{"compound": "orthorhombic Ce2TaC2", "space_group": "Immm", "method": "r²SCAN", "ρ [g/cm³]": 9.51, "decomposition energy (negative if stable) [meV atom⁻¹]": 110, "cohesion energy [eV per atom]": 6.59, "N(E_F) [per eV per atom]": 1.08}
{"compound": "tetragonal BaSrRu4As4", "space_group": "P4/mmm", "method": "r²SCAN", "ρ [g/cm³]": 7.46, "decomposition energy (negative if stable) [meV atom⁻¹]": 1, "cohesion energy [eV per atom]": 4.84, "N(E_F) [per eV per atom]": 0.33}
{"compound": "CaSiP2", "space_group": "Fdd2", "method": "r²SCAN", "ρ [g/cm³]": 2.48, "cohesion energy [eV per atom]": 4.19}
{"compound": "TiAgAl", "space_group": "P2/m", "method": "r²SCAN", "ρ [g/cm³]": 6.12, "decomposition energy (negative if stable) [meV atom⁻¹]": 54, "cohesion energy [eV per atom]": 3.96, "N(E_F) [per eV per atom]": 0.50}
{"compound": "tetragonal Li2NiHfO4", "space_group": "P4122", "method": "r²SCAN+U", "ρ [g/cm³]": 6.77, "decomposition energy (negative if stable) [meV atom⁻¹]": 22}
{"compound": "trigonal In6Al29P36H3", "space_group": "P3m1", "method": "r²SCAN", "ρ [g/cm³]": 2.79, "decomposition energy (negative if stable) [meV atom⁻¹]": 26, "cohesion energy [eV per atom]": 3.97}
{"compound": "monoclinic YMg3BeB15", "space_group": "Pm", "method": "r²SCAN", "ρ [g/cm³]": 2.95, "decomposition energy (negative if stable) [meV atom⁻¹]": 77, "cohesion energy [eV per atom]": 5.51, "N(E_F) [per eV per atom]": 0.01}
{"compound": "tetragonal TaAgAu", "space_group": "P4/nmm", "method": "r²SCAN", "ρ [g/cm³]": 15.32, "decomposition energy (negative if stable) [meV atom⁻¹]": 136, "cohesion energy [eV per atom]": 4.74, "N(E_F) [per eV per atom]": 0.66}
{"compound": "cubic Ni4Al3Ge", "space_group": "Im-3m", "method": "r²SCAN", "ρ [g/cm³]": 6.84, "decomposition energy (negative if stable) [meV atom⁻¹]": 52, "cohesion energy [eV per atom]": 4.68, "N(E_F) [per eV per atom]": 0.33}
{"compound": "tetragonal Mn4BSb2", "space_group": "I4/mcm", "method": "r²SCAN", "ρ [g/cm³]": 7.15, "decomposition energy (negative if stable) [meV atom⁻¹]": 156, "cohesion energy [eV per atom]": 3.57, "N(E_F) [per eV per atom]": 0.66}
{"compound": "Ba4Cu3O6F2", "space_group": "I4/mmm", "method": "r²SCAN+U", "ρ [g/cm³]": 6.01, "decomposition energy (negative if stable) [meV atom⁻¹]": 81}
{"compound": "rhombohedral Cs3Ga13As10", "space_group": "R-3", "method": "r²SCAN", "ρ [g/cm³]": 5.34, "decomposition energy (negative if stable) [meV atom⁻¹]": 40, "cohesion energy [eV per atom]": 3.01}
{"compound": "rhombohedral PdSe", "space_group": "R-3m", "method": "r²SCAN", "ρ [g/cm³]": 7.75, "decomposition energy (negative if stable) [meV atom⁻¹]": 151, "cohesion energy [eV per atom]": 3.55, "N(E_F) [per eV per atom]": 0.54, "experiment": "PdSe (P42/m): density 7.8 g/cm³"}
{"compound": "monoclinic MgHgIn4Se8", "space_group": "Pm", "method": "r²SCAN+rVV10", "ρ [g/cm³]": 5.68, "decomposition energy (negative if stable) [meV atom⁻¹]": 14, "cohesion energy [eV per atom]": 3.22}
{"compound": "tetragonal Ca2YO3", "space_group": "I4/mmm", "method": "r²SCAN+rVV10", "ρ [g/cm³]": 4.43, "decomposition energy (negative if stable) [meV atom⁻¹]": 73, "cohesion energy [eV per atom]": 6.09, "N(E_F) [per eV per atom]": 0.19}
{"compound": "Co2FeSi", "space_group": "Cmcm", "method": "r²SCAN", "ρ [g/cm³]": 7.60, "decomposition energy (negative if stable) [meV atom⁻¹]": 48, "cohesion energy [eV per atom]": 5.06, "N(E_F) [per eV per atom]": 0.24}
{"compound": "tetragonal Zr2Nb3AlGeSi2", "space_group": "P41", "method": "r²SCAN", "ρ [g/cm³]": 6.59, "decomposition energy (negative if stable) [meV atom⁻¹]": 9, "cohesion energy [eV per atom]": 6.06, "N(E_F) [per eV per atom]": 0.20}
{"compound": "rhombohedral HfTiCN", "space_group": "R-3m", "method": "GGA-PBEsol", "ρ [g/cm³]": 9.74, "decomposition energy (negative if stable) [meV atom⁻¹]": 52, "N(E_F) [per eV per atom]": 0.29}
{"compound": "orthorhombic GeSe", "method": "r²SCAN+rVV10", "ρ [g/cm³]": 5.32, "decomposition energy (negative if stable) [meV atom⁻¹]": 29, "cohesion energy [eV per atom]": 3.59, "experiment": "density 5.6 g/cm³ (orthorhombic, 298 K), cohesive energy 642 kJ/mol (heats of formation)"}
{"compound": "orthorhombic Hf2B3", "space_group": "Cmcm", "method": "r²SCAN", "ρ [g/cm³]": 11.67, "decomposition energy (negative if stable) [meV atom⁻¹]": 7, "cohesion energy [eV per atom]": 7.21, "N(E_F) [per eV per atom]": 0.23}
{"compound": "orthorhombic Cs3BC7", "space_group": "C2221", "method": "r²SCAN+rVV10", "ρ [g/cm³]": 2.36, "decomposition energy (negative if stable) [meV atom⁻¹]": 38, "cohesion energy [eV per atom]": 5.79, "N(E_F) [per eV per atom]": 0.25}
{"compound": "Ni9Zn2SbN3", "space_group": "P4/mmm", "method": "r²SCAN", "ρ [g/cm³]": 8.40, "cohesion energy [eV per atom]": 4.20, "N(E_F) [per eV per atom]": 0.54}
{"compound": "LiCdAlF6", "space_group": "P6322", "method": "r²SCAN+rVV10", "ρ [g/cm³]": 4.30, "decomposition energy (negative if stable) [meV atom⁻¹]": 12, "cohesion energy [eV per atom]": 4.63}
{"compound": "hexagonal LuB3C3", "space_group": "P-62m", "method": "r²SCAN", "ρ [g/cm³]": 5.29, "cohesion energy [eV per atom]": 6.89}